Calculated properties

Q: What does DFT-r2SCAN give for diffusion of interstitial Ge in zinc-blende BN (path: the lowest for long-range travel, charge +2) (remark: a rival form or path lies close; not checked against measurements)?
A: The lowest principal value of the saddle's elastic dipole less the ground state's orientation average (positive if it expands the crystal) is -30.2 eV, the middle principal value of the saddle's elastic dipole less the ground state's orientation average (positive if it expands the crystal) is -6.1 eV and the highest principal value of the saddle's elastic dipole less the ground state's orientation average (positive if it expands the crystal) is 37.6 eV.

Q: What does r2SCAN+rVV10 give for a slab model of the orthorhombic Pca21 HfO$_{2}$ (011) surface (free-standing, 8 cation layers) (polar axis ∥ c, H$_{2}$O adsorbed on both sides (4 per side per 37 Å² cell), the positive side losing 1 H⁺ per cell to the negative side) (remark: not checked against measurements)?
A: The surface stress perpendicular to the cell's 5.22 Å edge (positive if tensile) is 0.91 N/m and the magnitude of the shear surface stress along the cell's 5.22 Å edge is 0.14 N/m.

Q: What does r2SCAN on HSE06 geometries give for N on O's site next to interstitial Na in alpha-quartz SiO2 in P3221 (charge +1, spin 1/2, about C1 symmetry, nucleus: Na with 5 O at 2.16 to 2.53 Å and 1 N at 2.43 Å, part of the defect, 2.43 Å from the atom with the most spin)?
A: The quadrupole coupling eQVzz/h of ²³Na is -4.78 MHz and the net spin on the atom (in its Voronoi cell) is -0.002 electrons.

Task: estimate the DFT-r2SCAN result for an O atom (neighbours Zn at 1.84 Å (which has 4 O), Zn at 1.84 Å (4 O), In at 2.11 Å (4 O); H at 2.26 Å; 2.26 Å from the defect) at an O vacancy with one H 4.1 Å away (charge -1; as H on metal; the missing O was bonded to 1 In and 3 Zn; the metals nearest to the vacant site are In at 1.4 Å, Zn at 1.8 Å, Zn at 2.1 Å, Zn at 2.7 Å and Zn at 3.3 Å) in amorphous ternary oxide containing indium and zinc in a mole ratio of 1 to 3 (remark: such values missed their lab check; a learned potential made the glass; it may ionize in a larger cell; metals trap two of the electrons, and in HSE06 such forms are almost never as stable as charge +1).
Answer: quadrupole coupling C_Q of ¹⁷O 5.91 MHz and field-gradient asymmetry η 0.24

Q: What does DFT-r2SCAN give for HfSi2 in Cmcm (C49 structure, axes c < a < b, in tension along [010], other stresses relaxed)?
A: The distance between the Hf-Si neighbours that the load stretches most (at 27.5% tensile strain) is 3.653 Å and the distance between the Hf-Si neighbours that the load stretches most (at 30% tensile strain) is 3.749 Å.

Task: estimate the DFT-PBEsol result for the band of the antisymmetric Ge-H stretch of GeH3 bonded to Ge (2 modes per cell) at the reacting site after the step GeH4(g) → GeH3* + H* (at the two atoms of one dimer (bare Ge and bare Ge)) on clean Ge(001)-(2×1) surface (cell area 2.6 nm²) (remark: not checked against measurements; the product may have lower forms; rough, from few k-points).
Answer: infrared intensity (per cell, summed over both in-plane directions) 250 km/mol

Q: What does CCSD(T)//ωB97X-D3(BJ) give for the gas-phase reaction TaBr$_{3}$F$_{2}$ + HF → TaBr$_{2}$F$_{3}$ + HBr (remark: the same calculation in ωB97M-V missed its lab check on activation energies; its basis overbinds saddles with such heavy atoms, so the barrier is probably too low)?
A: The activation enthalpy at 298 K (from separated reactants, singlet path) is -6.6 kJ/mol.

Q: What does r2SCAN+rVV10 give for the reaction Si-C + HBr → Si-Br + H-C of one molecule with one Si-C bond in amorphous SiC:H with a hydrogen content of 42 at.% (simulation cell Si$_{40}$C$_{44}$H$_{60}$) (low-product bond of 1.89 Å, the attacked Si in 4-fold C coordination, the leaving C linked to 1 H and 3 Si at 84°, 113° and 116° to the bond) (remark: this method missed its lab check on reaction energies; the glass is a bond-switching model)?
A: The free energy of reaction (each gas at 1 bar, 25 °C) is -0.91 eV, the free energy of reaction (each gas at 1 bar, 400 °C) is -0.32 eV and the free energy of reaction (each gas at 1 bar, 900 °C) is 0.45 eV.

Task: estimate the LAK on r2SCAN geometries result for an In atom (bonded to 6 O; to 5 O without the defect; 3.08 Å from the defect) at interstitial H (charge -1; as a hydroxyl; nearest metals Ga at 2.3 Å, Ga at 2.5 Å, In at 2.5 Å, Ga at 2.9 Å and In at 3.0 Å) in amorphous ternary oxide containing indium and gallium in a mole ratio of 1 to 2 (remark: such values missed their lab check, which had only other elements; a learned potential made the glass; metals trap two of the electrons, and in HSE06 such forms are almost never as stable as charge +1; includes a lasting rearrangement of the glass).
Answer: quadrupole coupling C_Q of ¹¹⁵In -275 MHz

Task: estimate the optB88-vdW//rev-vdW-DF2 result for the elementary step cyclo[C(C(CH)(CH$_{3}$))CHCHC(CH$_{3}$)(O)CHCH]* -> cyclo[C(C(CH)(CH$_{3}$))CCHC(CH$_{3}$)(O)CHCH]* + H* on the Ru(10$\bar{1}$1) surface (remark: the same calculation in rev-vdW-DF2 missed its lab check).
Answer: activation barrier from the adsorbed reactant 0.42 eV

Q: What does DFT-r2SCAN give for O on C's site with added H near the interface of nitrided SiO2 on the polar faces of 4H-SiC (6.8 Å inside 4H-SiC at interface 1 with nitrided SiO$_{2}$ (Si face, (0001))) (remark: one site in one model; not checked against measurements)?
A: The binding energy (positive if bound) relative to a free H atom (charge +2 before and after) is -0.47 eV.

Task: estimate the DFT-r2SCAN result for an O atom (bonded to 3 Ga; 2.92 Å from the defect) at an O vacancy holding one H (charge +1; as H on metal; the missing O was bonded to 2 Ga and 1 Zn; nearest metals Ga at 1.6 Å, Zn at 2.3 Å, Ga at 2.8 Å, Ga at 2.8 Å and Ga at 3.2 Å) in amorphous ternary oxide containing gallium and zinc in a mole ratio of 5 to 1 (remark: such values missed their lab check; a learned potential made the glass).
Answer: quadrupole coupling C_Q of ¹⁷O 5.81 MHz and field-gradient asymmetry η 0.50

Task: estimate the rev-vdW-DF2 result for CH$_{3}$OH* dissociation into CH$_{2}$OH* + H* on the Ir(111) surface at an acac coverage of 3.1 nm⁻² (1.61 nm² cell, acac: acetylacetonate) (remark: this method missed its lab check on clean surfaces' barriers; the layer has a lower arrangement that the search missed; the search may have missed a lower arrangement of the layer; it binds differently on the clean surface; the clean surface's cell may differ in width).
Answer: energy of the transition state less that on the clean surface, both relative to the gas 0.89 eV

Task: estimate the r2SCAN+rVV10 result for the etch step (*Si)2SiBr2 + Cl(g) → (*Si)SiBr2Cl + *Si• (Cl• breaking the Si-Si back bond; once the site has reacted with 1 Br2) on Si(100)(2×1)-Br, one Br atop each dimer atom (1.18 nm² surface cell) (remark: not checked against measurements; includes the strain of a crowded layer; one ligand starts as a bridge to another atom; without the halogen atom's spin-orbit coupling).
Answer: adsorption energy before reaction (negative if bound) -0.55 eV

Q: What does r2SCAN with HSE06 band edges give for $\mathrm{Rh_{Pb}}$ in TiZrPb$_{2}$O$_{6}$ in No. 160 (substitutional 3a site bonded to 9 O, mean bond length at the site 2.77 Å, atoms exchanged with the pure elemental phases) (remark: not checked against measurements)?
A: The formation energy with Fermi level in mid gap is 2.52 eV and the most stable charge with Fermi level in mid gap is -1 e.

Task: estimate the ωB97X-D3(BJ) result for the pre-reactive complex for the protonolysis reaction YCl$_{3}$ + N$_{2}$H$_{4}$ → Y(NH$_{2}$NH)Cl$_{2}$ + HCl in the gas phase (singlet state).
Answer: H-Cl distance (bond that the reaction forms) 2.79 Å and H-Cl Mayer bond order (bond that the reaction forms) 0.03